Within r²SCAN+rVV10, one Hf atom on free-standing monolayer h-BN with a four-atom hole (one N and its three neighbours) whose 6 rim atoms are replaced by O (at the transition state for passing through) is found to have a distortion energy of the sheet of 0.43 eV.
Within r²SCAN on HSE06 geometries, the C–Lu complex (C_O–Lu_Hf) in monoclinic hafnium(IV) oxide (P2_1/c) (charge +2, spin 1/2, on the O site with 3 Hf at a mean 2.08 Å, about C1 symmetry, nucleus: O with 1 C at 1.37 Å, 1 Hf at 2.13 Å and 1 Lu at 2.28 Å, 1.37 Å from the atom with the most spin) is found to have a CQ(¹⁷O) of -7.65 MHz and a spin density integrated over the atom's Voronoi cell of 0.118 electrons.
Within HISS, an O vacancy with 2 H atoms added near the interface between orthorhombic HfO2(100) and amorphous SiO2 (0.7 Å deep in the o-phase HfO2, relative to interface 1) (remark: one site in one model; one charge is only metastable; the same calculation in HSE06 missed its lab check) is found to have a position of the -1/-2 level above the valence-band top of orthorhombic HfO2 of 7.23 eV.
Within r²SCAN+rVV10, a surface O atom (bonded to Si, and to In of the adsorbate; accepting an H bond from O; 0.4 Å below the adsorbate-free surface's top heavy atom) beside the adsorbed product of the step O-InMe2* + NH3 → O-InMe(NH2)* + CH4 (earlier: InMe3 binds at O-H and loses Me as CH4) on α-cristobalite SiO2(101) slab with single (Q3) silanols at a coverage of 4.9 nm⁻² (adsorbed at a surface density of 0.61 × 10¹⁴ per cm²) (remark: the product may have lower forms) is found to have an interatomic distance between bonded O and Si atoms of 1.60 Å, a distance from surface O to the bonded In atom of the adsorbate of 2.06 Å and a d(H···A) of the H-bond accepted from O of 2.22 Å.
Within DD-RSH-CAM, a C atom occupying a N lattice site (C_N) in monoclinic ScAl7N8 (Cm) (ordered alloy, site 4b, coordination 3 Al + 1 Sc, mean host bond length 1.91 Å) (remark: a further charge may be stable; the carriers may be the host's own; a charge may not be stable; this method missed its lab check) is found to have a max. stable charge state q of 5 e.
Within HSE06 on r²SCAN+rVV10 geometries, monoclinic ZrO2 (P21/c) alloyed with Ca and Nb at 3.12% and 6.25% of the metal sites, respectively (unstressed, disorder represented by a single Zr29Nb2CaO64 quasirandom cell) (remark: not checked against measurements) is found to have an energy relative to the polar o-phase (Pca2_1) of -57.7 meV per formula unit.
Within harmonic transition-state theory on rev-vdW-DF2, the reaction Zr(CH3)2Cp2* → Zr(CH3)2(Cp)* + (Cp)* on Al-terminated D023-ZrAl3(110) (remark: this method missed its lab check on barriers; the barrier may be far too high, as the path may not begin at the reactant's lowest pose; the saddle is mainly another motion than the bond's breaking) is found to have a decadic logarithm of the forward rate coefficient in s⁻¹ at 200 °C of -0.4, a decadic logarithm of the forward rate coefficient in s⁻¹ at 300 °C of 1.9, a decadic logarithm of the forward rate coefficient in s⁻¹ at 400 °C of 3.5, a log10 of the reverse rate constant in s⁻¹ at 300 °C, per site at unit coverages of -5.8 and a reactive sticking coefficient at 300 °C (log10) of -10.3.
Within rev-vdW-DF2, the transition state for diffusion of H into the stepped Rh(211) surface (the most weakly bound atom of an adsorbed layer of 9.9 H atoms/nm² (7 per cell), with the others left on the surface, between its most stable site up to 2.15 Å deep and that 2.15 to 4.3 Å deep) is found to have a smaller of the two hydrogen normal-mode frequencies transverse to the reaction path with the host immobilized of 1534 cm^-1 and a frozen-host vibration frequency of the hydrogen atom for the harder of its two modes transverse to the path of 1569 cm^-1.
A W atom occupying a Ga lattice site (W_Ga) in ZB gallium monoarsenide (+1 charge state, spin-1, nearly tetrahedral (Td)) was studied in PBEsol on HSE06 geometries, where its combined contribution of all arsenic atoms to the net spin magnetisation equals 0.24 electrons, its combined contribution of all gallium atoms to the net spin magnetisation equals 0.34 electrons and its combined contribution of all tungsten atoms to the net spin magnetisation equals 1.41 electrons.
the reaction Si3H8* → SiH3SiH2* + SiH3* on Si-terminated C54-TiSi2(111) precovered with 3.9 (Cp) per nm² (1.82 nm² cell) was studied in harmonic transition-state theory on r²SCAN+rVV10//rev-vdW-DF2 (remark: the same calculation in rev-vdW-DF2 missed its lab check on clean surfaces' barriers; it may split as it lands; the layer has a lower arrangement that the search missed; the saddle has no imaginary mode on a rigid slab; the layer rearranges into a higher form than its reference, and a lower one may exist; DFT didn't follow the whole path), where its decadic logarithm of the forward rate coefficient in s⁻¹ at 200 °C equals -16.7, its decadic logarithm of the forward rate coefficient in s⁻¹ at 300 °C equals -12.1 and its decadic logarithm of the forward rate coefficient in s⁻¹ at 400 °C equals -8.9.
An O atom (bonded to 3 Ga; 2.88 Å from the defect) at an O vacancy holding two H (charge 0; as two H on metals; the missing O was bonded to 2 Ga and 1 Zn; nearest metals Ga at 1.7 Å, Zn at 1.8 Å, Ga at 2.1 Å, Ga at 3.0 Å and Ga at 3.3 Å) in non-crystalline Ga-Zn oxide of metal composition Ga:Zn = 2:1 was studied in DFT (r2SCAN) (remark: not checked against measurements; a learned potential made the glass; with the core hole its sign may differ), where its ΔEB(O 1s, initial state) with respect to the pristine-film O average equals 0.04 eV and its initial-state oxygen 1s core-electron binding energy minus that of the same atom without the defect equals -0.02 eV.
A C atom (in C2H6N; bonded to 3 H and N; one of 2 alike) of the adsorbed product of the step Hf(NMe2)4 → Hf(NMe2)3* + NMe2* on bare (100) face of TiN (adsorbed at a surface density of 0.86 × 10¹⁴ per cm²) was studied in RPBE ΔSCF on r²SCAN+rVV10 geometries (remark: not checked against measurements; the program warned about the relaxation's electronic state; the product may have lower forms; the hole is probably overscreened in this small cell), where its core-level C 1s binding-energy shift (relative to C bonded to 3 H and N in gaseous Hf(NMe2)4, a mean over 8 such atoms, after adding the adsorbate-free surface's work function) equals -2.11 eV.
Within PBEsol ΔSCF on r²SCAN+rVV10 geometries, a C atom (bonded to 2 H, C and S) of intact adsorbed EtSH on bare zinc-blende ZnS(110) (adsorbed at a surface density of 0.82 × 10¹⁴ per cm²) (remark: its lab check passed, but had no case like this) is found to have a BE(C 1s) relative to E_vac of the surface prior to adsorption (single-line experimental calibration) of 291.07 eV.
Al₁ on bare anatase TiO2(101) was studied in r²SCAN+rVV10 (remark: this method missed its lab check on barriers; the adatom is metastable, as it's lower once it enters or rearranges the surface; it lies within the top layers, so is no ordinary adatom; the program warned about an electronic state), where its hopping barrier along the easiest diffusion direction equals 1.653 eV and its ΔE_hop, second easiest direction equals 2.356 eV.
Within RPBE on r²SCAN geometries, In diffusion by exchange with a vacancy in orthorhombic iridium monosilicide (IrSi) (Pnma) (Si-site species + V_Si pair, cell setting b < a < c, chemical-potential range cut off by elemental precipitation or spontaneous vacancies, stability against other compounds not imposed) (remark: the same calculation in r2SCAN missed its lab check; an upper bound; diffusion in real samples may be far faster) is found to have an activation energy of diffusion with equilibrium vacancies, Ir-rich of 2.87 eV and an activation energy of diffusion with equilibrium vacancies, Si-rich of 4.19 eV.
Within DFT (r2SCAN), the 12 O atoms (those within 4 Å of the defect) at interstitial H (charge -1; as H on metal; nearest metals Ga at 1.6 Å, Ga at 2.7 Å, Zn at 2.7 Å, Zn at 3.0 Å and Zn at 3.3 Å) in amorphous mixed oxide of indium, gallium and zinc in the atomic proportions 1:2:1 (remark: not checked against measurements; a learned potential made the glass; usually not the lowest form at this charge; without the cell's charged background, about 0.2 eV higher per unit of positive charge) is found to have a site-averaged initial-state O 1s CLBE shift relative to the same sites without the defect of -0.29 eV.
Within HISS, oxygen interstitial (O_i) in a-In-Ga-Zn-O with In:Ga:Zn = 2:1:1 (remark: a learned potential made the glass; not checked against measurements; it may sooner change its charge at most sites; a lower hop is often missed) is found to have a standard deviation over sites of the lowest single-hop barrier (charge -2, the spare oxide ion moves on) of 0.36 eV and a standard deviation over sites of the lowest single-hop barrier (charge 0, the O-O bond passes to another pair of O) of 0.28 eV.
Within DFT (r2SCAN), cleavage along a (100) plane doped with Y at Mo sites in cubic molybdenum (Mo) (Im-3m) (Y areal density 2.52 nm⁻², i.e. 1 per 4 in-plane primitive cells, uncharged cell, interlayer spacing 1.58 Å at the cut) (remark: r2SCAN probably overstates the clean faces' magnetism) is found to have an unrelaxed cleavage energy at full separation of 6.483 J m⁻².
Within rev-vdW-DF2//r²SCAN+rVV10, the etch step (*N)3Si(NH2) + HCl(g) → (*N)3SiCl + NH3(g) (HCl replacing NH2) on amorphous Si3N4 with NH2 and NH surface densities of 4.3 and 4.3 nm⁻² (four-coordinate Si site, Si-N = 1.73/1.73/1.79/1.79 Å in the initial state, 1.73 Å bond dissociates, 1.16 nm² periodic cell) (remark: not checked against measurements; a proton is already shared or passed in the adsorbed state; one patch of a glass that a learned potential made; one site of one small amorphous model; the surface is metastable, as it has a lower form) is found to have an initial-state adsorption energy Ead (negative for binding) of -1.30 eV.
Within PW6B95-D3(BJ)//ωB97X-D3(BJ), the gas-phase abstraction pathway from SiCl(CH3)3 + F to SiCl(CH2)(CH3)2 + HF is found to have a H(products) − H(reactants) at 298 K of -134.9 kJ/mol.
Within rev-vdW-DF2, Al(CH2CHCH2)Cl2 adsorbed on Al-terminated NiAl(100) is found to have a maximum Al-Cl bond length within the adsorbate of 2.37 Å.
The band of the rock of CH3 bonded to C (mixed with the N-C stretch of CH2 bonded to C and N; C-C stretch of CH3 bonded to C; the 2nd highest in wavenumber of 3 such; one mode per cell) at the reacting site after the step Hf(NEtMe)4 → Hf(NEtMe)3* + NEtMe* on Ge(100)-p(2×2) (clean, buckled dimers) (slab model with a cell area of 1.3 nm²) was studied in r²SCAN+rVV10 (remark: not checked against measurements; the product may have lower forms), where its IR intensity per cell with the field normal to the surface equals 22 km/mol.
Within finite-field PBEsol, those unreacted Si-H bonds that were held in place (2 per cell) around the step N-H* + MoO2Cl2 → N-MoO2Cl* + HCl on NH2/H-terminated Si(100)-(2×1) (one of each per dimer, all NH2 on the same side of the dimer row) (slab model with a cell area of 1.2 nm²) (remark: not checked against measurements; each bond is taken as a local mode) is found to have a sum of the infrared intensities of their stretching vibrations before the step, for light polarized along the surface normal of 35 km/mol.
B1-phase AlN with Ga occupying 12.5% and Y occupying 12.5% of cation sites (unstressed, disorder represented by a single Al36Ga6Y6N48 quasirandom cell) was studied in DFT-PBEsol (remark: not checked against measurements), where its unit-cell parameter a equals 4.205 Å.